First-principles data

Within LAK with a full core hole on r2SCAN geometries, an O atom (neighbours Ga at 1.90 Å (which has 4 O), Zn at 1.98 Å (4 O), In at 2.13 Å (5 O); 1.72 Å from the defect) at an O vacancy (charge +2; the missing O was bonded to 3 In and 1 Ga; nearest metals Ga at 2.2 Å, In at 2.3 Å, In at 2.4 Å, In at 2.5 Å and Zn at 3.2 Å) in amorphous In-Ga-Zn oxide (In:Ga:Zn = 3:1:2) (1 eV broadening, energy scale calibrated to ZnO's measured peak) (remark: such values missed their lab check; a learned potential made the glass) is found to have an onset of the O K-edge absorption (where the cross-section reaches 0.25 Mb) of 532.10 eV, a centroid of the O K-edge absorption (over 528 to 548 eV) of 538.11 eV, a peak energy of the O K-edge absorption (1st of 5 peaks) of 534.7 eV, a peak energy of the O K-edge absorption (2nd of 5 peaks) of 537.9 eV, a peak energy of the O K-edge absorption (3rd of 5 peaks) of 540.1 eV and a peak energy of the O K-edge absorption (4th of 5 peaks) of 544.2 eV.

Within r2SCAN with half a core hole, an O atom (neighbours Ga at 1.92 Å (which has 5 O), Zn at 1.94 Å (4 O), Zn at 2.08 Å (5 O), In at 2.36 Å (6 O)) in InGaZnO4 (amorphous, quench rate = 270 K/ps) (no defects, quench #7, broadening = 1 eV, energy calibrated to expt. ZnO peak) (remark: such values missed their lab check; a learned potential made the glass) is found to have an onset of the O K-edge absorption (where the cross-section reaches 0.25 Mb) of 532.10 eV, a centroid of the O K-edge absorption (over 528 to 548 eV) of 539.02 eV, a peak energy of the O K-edge absorption (1st of 3 peaks) of 534.4 eV, a peak energy of the O K-edge absorption (2nd of 3 peaks) of 539.2 eV and a peak energy of the O K-edge absorption (3rd of 3 peaks) of 542.0 eV.

An O atom (of a hydroxyl; neighbours Zn at 2.08 Å (which has 5 O), In at 2.23 Å (6 O), In at 2.28 Å (7 O); H at 0.973 Å; 0.97 Å from the defect) at interstitial H (charge +1; as a hydroxyl; nearest metals Zn at 2.5 Å, In at 2.7 Å, Zn at 2.7 Å, In at 2.8 Å and Ga at 3.1 Å) in amorphous In-Ga-Zn-O (In:Ga:Zn = 2:3:1) (smeared by 1 eV, energy axis anchored to the peak position measured for ZnO) was studied in r2SCAN with half a core hole (remark: such values missed their lab check; a learned potential made the glass; includes a lasting rearrangement of the glass), where its onset of the O K-edge absorption (where the cross-section reaches 0.25 Mb) equals 533.13 eV, its centroid of the O K-edge absorption (over 528 to 548 eV) equals 539.87 eV, its peak energy of the O K-edge absorption (1st of 2 peaks) equals 534.1 eV and its peak energy of the O K-edge absorption (2nd of 2 peaks) equals 539.2 eV.

An O atom (neighbours Ga at 1.81 Å (which has 4 O), Ga at 1.83 Å (4 O), Zn at 2.27 Å (5 O)) in amorphous ternary oxide containing gallium and zinc in a mole ratio of 5 to 1 (no defects, quench #7, broadening = 1 eV, energy calibrated to expt. ZnO peak) was studied in r2SCAN with a full core hole (remark: such values missed their lab check; a learned potential made the glass), where its onset of the O K-edge absorption (where the cross-section reaches 0.25 Mb) equals 532.14 eV, its centroid of the O K-edge absorption (over 528 to 548 eV) equals 538.30 eV, its peak energy of the O K-edge absorption (1st of 2 peaks) equals 535.0 eV and its peak energy of the O K-edge absorption (2nd of 2 peaks) equals 536.7 eV.

Within r2SCAN with a full core hole, an O atom (neighbours Zn at 1.98 Å (which has 4 O), Zn at 2.10 Å (4 O), In at 2.11 Å (5 O), In at 2.15 Å (5 O)) in amorphous ternary oxide containing indium and zinc in a mole ratio of 1 to 2 (no defects, quench #6, broadening = 1 eV, energy calibrated to expt. ZnO peak) (remark: such values missed their lab check; a learned potential made the glass) is found to have an onset of the O K-edge absorption (where the cross-section reaches 0.25 Mb) of 531.81 eV, a centroid of the O K-edge absorption (over 528 to 548 eV) of 538.28 eV, a peak energy of the O K-edge absorption (1st of 2 peaks) of 534.8 eV and a peak energy of the O K-edge absorption (2nd of 2 peaks) of 537.7 eV.

Within r2SCAN with half a core hole, an O atom (neighbours In at 2.06 Å (which has 5 O), In at 2.07 Å (6 O), In at 2.13 Å (5 O)) in amorphous In-Ga-Zn oxide (In:Ga:Zn = 3:2:1) (defect-free, quenched sample 6, 1 eV broadening, energy scale calibrated to ZnO's measured peak) (remark: such values missed their lab check; a learned potential made the glass) is found to have an onset of the O K-edge absorption (where the cross-section reaches 0.25 Mb) of 531.39 eV, a centroid of the O K-edge absorption (over 528 to 548 eV) of 538.42 eV, a peak energy of the O K-edge absorption (1st of 2 peaks) of 533.4 eV and a peak energy of the O K-edge absorption (2nd of 2 peaks) of 539.2 eV.

Within r2SCAN with half a core hole, an O atom (neighbours Ga at 1.86 Å (which has 5 O), Ga at 1.89 Å (6 O), Ga at 1.94 Å (5 O)) in amorphous ternary oxide containing indium and gallium in a mole ratio of 1 to 2 (no defects, quench #2, broadening = 1 eV, energy calibrated to expt. ZnO peak) (remark: such values missed their lab check; a learned potential made the glass) is found to have an onset of the O K-edge absorption (where the cross-section reaches 0.25 Mb) of 533.05 eV, a centroid of the O K-edge absorption (over 528 to 548 eV) of 539.38 eV, a peak energy of the O K-edge absorption (1st of 2 peaks) of 534.5 eV and a peak energy of the O K-edge absorption (2nd of 2 peaks) of 540.9 eV.

Within r2SCAN with a full core hole, an O atom (neighbours Zn at 1.94 Å (which has 4 O), Zn at 1.97 Å (4 O), Zn at 2.03 Å (4 O), Zn at 2.07 Å (5 O)) in amorphous Ga-Zn oxide (Ga:Zn = 1:5) (defect-free, quenched sample 4, 1 eV broadening, energy scale calibrated to ZnO's measured peak) (remark: such values missed their lab check; a learned potential made the glass) is found to have an onset of the O K-edge absorption (where the cross-section reaches 0.25 Mb) of 532.03 eV, a centroid of the O K-edge absorption (over 528 to 548 eV) of 538.46 eV, a peak energy of the O K-edge absorption (1st of 3 peaks) of 535.3 eV, a peak energy of the O K-edge absorption (2nd of 3 peaks) of 537.7 eV and a peak energy of the O K-edge absorption (3rd of 3 peaks) of 542.8 eV.